Fe3Co2Ni (Cmmm, orthorhombic) by revPBE (remark: doubtful: it includes the strain energy of another functional's geometry) -> enthalpy of formation 0.01 eV/atom
ordered Ta0.5Nb0.5C (P-6, hexagonal) by PET-MAD-S 1.6 (machine-learned potential) -> enthalpy of formation -0.32 eV/atom
W3VSe8 (P3m1, trigonal) by DFT (LDA) (remark: doubtful: it includes the strain energy of another functional's geometry) -> enthalpy of formation -0.63 eV/atom
CdZnTe2 (P3m1) by PET-OMat-S (machine-learned potential) -> enthalpy of formation -0.45 eV/atom
Mn2RhCoGe2 (P-6m2, hexagonal) by optB88-vdW (remark: doubtful: it includes the strain energy of another functional's geometry) -> enthalpy of formation -0.12 eV/atom
Mg2InAlO5 (P63/mmc, hexagonal) by MACE-MPA-0 (machine-learned potential) -> enthalpy of formation -2.61 eV/atom
BiTaO4 (I41/a) by DFT-PBEsol -> enthalpy of formation -2.21 eV/atom
In3Ga2AlP6 (C2) by PET-OMat-S (machine-learned potential) -> enthalpy of formation -0.34 eV/atom
RuNb2N3 (P-62m, hexagonal) by DFT-PBE -> enthalpy of formation -0.38 eV/atom
Na7AgB4O10 (P1) by PBE+D3 (remark: doubtful: it includes the strain energy of another functional's geometry) -> enthalpy of formation -2.01 eV/atom
Ir4GeSi3 (Pmc21) by DFT-PBE (remark: doubtful: it includes the strain energy of another functional's geometry) -> enthalpy of formation -0.56 eV/atom
K2LaAlTe4 (C2/m) by MACE-MPA-0+D3(BJ) (machine-learned potential) -> enthalpy of formation -1.02 eV/atom
Sr2ZrMnO6 (P4/mmm, tetragonal) by SCAN (remark: not the ground state; doubtful: it includes the strain energy of another functional's geometry) -> enthalpy of formation -3.11 eV/atom
MgCoGe2O6 (C2/c, monoclinic) by PBE+U -> enthalpy of formation -2.18 eV/atom
ThPd4Al8 (I4/mmm, tetragonal) by DFT-PBEsol -> enthalpy of formation -0.71 eV/atom
InSbO2Te2 (Cmmm, orthorhombic) by DFT-PBE -> enthalpy of formation -0.61 eV/atom
GeSnS2 (P4mm) by rev-vdW-DF2 -> enthalpy of formation -0.32 eV/atom
Sb2POI (P4/nmm) by DFT (r2SCAN) (remark: doubtful: it includes the strain energy of another functional's geometry) -> enthalpy of formation -0.49 eV/atom
Na2CdSn (P63/mmc) by DFT-PBEsol -> enthalpy of formation -0.21 eV/atom
Pd2InAs (Pmn21) by DFT (LDA) (remark: doubtful: it includes the strain energy of another functional's geometry) -> enthalpy of formation -0.42 eV/atom
PbBi2ZrO6 (R3, rhombohedral), R3 ordering, 20% unlike pairs by SevenNet-0+D3(BJ) (machine-learned potential) -> enthalpy of formation -1.85 eV/atom
In4AlN2Sb3 (R3m, rhombohedral) by PET-MAD-S 1.6 (machine-learned potential) -> enthalpy of formation 0.14 eV/atom
RuCo (Pm-3m, cubic) by DFT-PBEsol -> enthalpy of formation 0.38 eV/atom
Ge2Au2Te5 (P-3m1, trigonal) by rev-vdW-DF2 -> enthalpy of formation -0.11 eV/atom